Computed values

compound  symmetry  case  method  V/N [Å³/atom]
YVOSe2  C2/m, no. 12  at 10 GPa  HISS  16.5
monoclinic AlNbO4  -  +2% biaxial strain in the (001) plane  DFT (LDA)  11.9